DFT results

CaIn$_2$GeCl$_6$ (space group R3); AM05; CBM effective mass 1.01 m₀
CrBrI$_2$ (space group Amm2); HSE06 (remark: not the ground state; doubtful); CBM effective mass 0.69 m₀
carbon dioxide-III (space group Cmce); r2SCAN+D4; CBM effective mass 0.71 m₀
RbAu$_2$PSe$_4$ (space group I222), +2.25% biaxial strain in the (001) plane; r2SCAN+SOC (remark: doubtful); CBM effective mass 0.90 m₀
CaMg$_5$Se$_6$ (space group C2/m), -0.8% biaxial strain in the (100) plane; GLLB-SC; CBM effective mass 0.39 m₀
C$_2$Cl$_2$FNS (space group P2$_1$2$_1$2$_1$), +2.4% biaxial strain in the (001) plane; rVV10; CBM effective mass 2.73 m₀
MgMnSe$_2$ (space group P$\bar{4}$m2), -1% biaxial strain in the (001) plane; AM05; CBM effective mass 1.68 m₀
HfZr$_2$S$_5$Te (space group P1), +2% biaxial strain in the (001) plane, other dimensions held; HSE06+D3 (remark: doubtful); CBM effective mass 0.71 m₀